crystal  space group  system  theory  remark  result
TiN  #225  free-standing (100) nanofilm (thickness 2.33 nm), 11 atomic layers, 300 K, current along [001]  r²SCAN  not checked against measurements  G_ball/W 33.3 G₀/nm; ballistic electrical conductance divided by cross-section area 1.11 ×10¹⁵ S/m²; ratio of ballistic conductance per cross-sectional area to that of the bulk 0.986; conductivity ratio σ/σ_bulk assuming equal, constant relaxation times 0.929
TiSi₂  #70  free-standing (001) nanofilm (thickness 1.07 nm), with a the shortest axis and c the longest, 5 atomic layers, 300 K, current along [1-10]  RPBE on rescaled r²SCAN geometries  not checked against measurements; functionals differ widely on its moments  G_ball/W 4.76 G₀/nm; ballistic electrical conductance divided by cross-section area 0.343 ×10¹⁵ S/m²; ratio of ballistic conductance per cross-sectional area to that of the bulk 0.559; conductivity ratio σ/σ_bulk assuming equal, constant relaxation times 0.312
Cu  Fm-3m  free-standing 5.06 nm thick (110) film, 40 atomic layers, 300 K, current along [1-10]  PBEsol on rescaled r²SCAN geometries  not checked against measurements  G_ball/W 75.6 G₀/nm; ballistic electrical conductance divided by cross-section area 1.16 ×10¹⁵ S/m²; ratio of ballistic conductance per cross-sectional area to that of the bulk 0.982; conductivity ratio σ/σ_bulk assuming equal, constant relaxation times 0.927
Mo  #229  free-standing (110) nanofilm (thickness 0.67 nm), 3 atomic layers, with 7.1 Cl atoms/nm² adsorbed in an ordered layer on the top face, 300 K, current along [1-1-1]  PBEsol on rescaled r²SCAN geometries  not checked against measurements; the adsorbed atoms are so close that they probably repel and overlap  ballistic electrical conductance per unit width with a rigid -0.2 eV shift of the Fermi level 10.5 G₀/nm; ballistic electrical conductance per unit width with a rigid -0.1 eV shift of the Fermi level 10.2 G₀/nm; ballistic electrical conductance per unit width with a rigid +0.1 eV shift of the Fermi level 10.1 G₀/nm; ballistic electrical conductance per unit width with a rigid +0.2 eV shift of the Fermi level 10.8 G₀/nm
Au  Fm-3m  free-standing 1.91 nm thick (111) film, 8 atomic layers, 300 K, current along [1-21]  RPBE on rescaled r²SCAN geometries  not checked against measurements  ballistic electrical conductance per unit width with a rigid -0.2 eV shift of the Fermi level 19.7 G₀/nm; ballistic electrical conductance per unit width with a rigid -0.1 eV shift of the Fermi level 19.9 G₀/nm; ballistic electrical conductance per unit width with a rigid +0.1 eV shift of the Fermi level 20.6 G₀/nm; ballistic electrical conductance per unit width with a rigid +0.2 eV shift of the Fermi level 20.9 G₀/nm
CuAl₂  #140  free-standing (110) nanofilm (thickness 1.84 nm), 17 atomic layers, both faces Al-terminated and cut 1.35 Å above the next Al layer, with 4.9 O atoms/nm² adsorbed in an ordered layer on the top face, 300 K, current along [001]  r²SCAN  not checked against measurements  G_ball/W 14.8 G₀/nm; ballistic electrical conductance divided by cross-section area 0.626 ×10¹⁵ S/m²; ratio of ballistic conductance per cross-sectional area to that of the bulk 0.562; conductivity ratio σ/σ_bulk assuming equal, constant relaxation times 0.377; ballistic conductance normalized to the clean-film value in the same crystallographic direction 0.762
MoP  #187  free-standing (0001) nanofilm (thickness 1.75 nm), 11 atomic layers, both faces Mo-terminated, 300 K, current along [1-100]  r²SCAN  not checked against measurements  G_ball/W 12.7 G₀/nm; ballistic electrical conductance divided by cross-section area 0.564 ×10¹⁵ S/m²; ratio of ballistic conductance per cross-sectional area to that of the bulk 0.950; conductivity ratio σ/σ_bulk assuming equal, constant relaxation times 0.601
NiAl  Pm-3m  free-standing 0.74 nm thick (111) film, 9 atomic layers, both faces Al-terminated, with 7.1 Cl atoms/nm² adsorbed in an ordered layer on the top face, 300 K, current along [1-21]  PBEsol on rescaled r²SCAN geometries  not checked against measurements  ballistic electrical conductance per unit width with a rigid -0.2 eV shift of the Fermi level 7.53 G₀/nm; ballistic electrical conductance per unit width with a rigid -0.1 eV shift of the Fermi level 8.16 G₀/nm; ballistic electrical conductance per unit width with a rigid +0.1 eV shift of the Fermi level 10.1 G₀/nm; ballistic electrical conductance per unit width with a rigid +0.2 eV shift of the Fermi level 10.5 G₀/nm